Computed values

r2SCAN+U predicts that Ba4SrMo3O12 (Immm) has an electron effective mass for density of states calculations of 1.3 m0, an effective density of states in the conduction band at 300 K of 3.7e+19 cm^-3, a splitting between the lowest CB and the next like-spin CB of 0.12 eV, a hole effective mass of 3.8 m0, a m_dh* of 4.1 m0 and a N_V (300 K) of 2.1e+20 cm^-3.
hybrid DFT (HSE06) predicts that monoclinic CuSbTe (C2/m, #12) has a calculated lowest direct bandgap of 0.46 eV and a calculated band gap in the presence of spin-orbit coupling of 0.00 eV.